{"compound": "Si-terminated bare CoSi2(111) surface (outermost trilayer Si-Co-Si)", "system": "surface Co atom (bonded to 7 Si, and to Zr of the adsorbate; 0.4 Å below the adsorbate-free surface's top heavy atom) beside intact adsorbed ZrCl4, adsorption density 0.91 nm⁻²", "method": "PBEsol ΔSCF on r2SCAN+rVV10 geometries", "remark": "its lab check passed, but had no case like this; its calibration, in a metal, may not carry over; at best metastable, as a reacted form is lower", "Co 2p3/2 core-level binding energy relative to EF (calibrated against one experimental peak) [eV]": 778.73}
{"compound": "Co(0001) (clean surface)", "system": "surface Co atom (bonded to 9 Co, and to N of the adsorbate; 0.2 Å above the adsorbate-free surface's top heavy atom; one of 2 alike) beside intact adsorbed SiMe2(NMe2)2, adsorption density 1.19 nm⁻²", "method": "RPBE ΔSCF on r2SCAN+rVV10 geometries", "remark": "its lab check passed, but had no case like this; its calibration, in a metal, may not carry over; about the mean of a spin-split line", "Co 2p3/2 core-level binding energy relative to EF (calibrated against one experimental peak) [eV]": 778.12}